Computed values

compound	symmetry	case	method	remark	surface energy per unit area [J/m²]	lab value
CoCuAl₂	Cmmm, no. 65	(010)-oriented surface, 9.8 Å film	PBE	doubtful: it includes the strain energy of another functional's geometry	1.9	-
AlBN₂	P3m1, no. 156	(112̄0)-oriented surface, 8.6 Å film	TPSS	doubtful: it includes the strain energy of another functional's geometry	1.0	-
α-Al₂O₃	R3̄c, no. 167	(0001)-oriented surface, 4.4 Å film	PBEsol	doubtful: it includes the strain energy of another functional's geometry	2.1	Al2O3 (R-3c): mean surface energy 1 J/m² (from equilibrium with liquid nickel, sessile drop)
YGaAl2N4	C2/m	(010) surface, 6.1 Å film	r2SCAN	-	1.9	-
TaP	I41md	(110) surface, 5.9 Å film	WC	doubtful: it includes the strain energy of another functional's geometry	2.6	-
hcp Re	P6₃/mmc, no. 194	(112̄0)-oriented surface, 12.4 Å film	PET-MAD-S 1.6 (machine-learned potential)	-	3.5	-
Fe₃Co₂	Fmmm, no. 69	(010)-oriented surface, 6.0 Å film	EAM (force field)	-	1.7	-
NbWMo	Fmm2, no. 42	(010)-oriented surface, 4.5 Å film	PBEsol	-	3.0	-
wurtzite MgSe	-	(101̄0)-oriented surface, 18.3 Å film	PBEsol	-	0.5	-
bcc W	-	(111)-oriented surface, 7.3 Å film	PBE	doubtful: it includes the strain energy of another functional's geometry	3.8	W (Im-3m): mean surface energy 2.9 J/m² (crystal-vapour)
GeSc₂SeTe₃	Imm2, no. 44	(010)-oriented surface, 5.7 Å film	r2SCAN	doubtful: it includes the strain energy of another functional's geometry	0.2	-
C14 Laves phase TiFe₂	-	(101̄0)-oriented surface, 4.0 Å film	MACE-MPA-0 (machine-learned potential)	-	2.3	-
β-tin-type InSb	I-4m2	(100) surface, 11.6 Å film	r²SCAN+SOC	doubtful: it includes the strain energy of another functional's geometry	0.3	-
scheelite-type ZrSiO₄	-	(001)-oriented surface, 13.1 Å film	rigid-ion Morse (force field)	-	1.7	-
FePdSi₂	P2₁, no. 4	(001)-oriented surface, 9.3 Å film	MACE-MPA-0 (machine-learned potential)	-	1.5	-
SrCdSi₃	I4mm, no. 107	(100)-oriented surface, 7.0 Å film	PBEsol	-	0.7	-